First-principles data

formula  space group  system  theory  remark  surface energy σ [J/m2]
ReHg3Mg8S12(101) surface  P1  -  r²SCAN  may be polar  0.50
Sc3AsTe  P21/m  (101) surface  r2SCAN+rVV10  -  1.01
Ga2Fe5Si(100) surface  C2/m  -  r²SCAN  -  1.55
Al5Sc3O12(100) surface  Ia-3d  -  r²SCAN  -  1.82
Ga3Pt8La3(130) surface  Immm  -  r2SCAN+rVV10  -  1.35
Ho5Si3C(10-11) surface  P6_3/mcm  -  r²SCAN  perhaps lowered by a distortion  1.20
ordered SiSe0.75S0.25(110) surface  Pmn2_1  -  r²SCAN  perhaps lowered by a distortion  0.08
MnNi15Zn4  P4/mmm  (101) surface  r²SCAN  -  2.34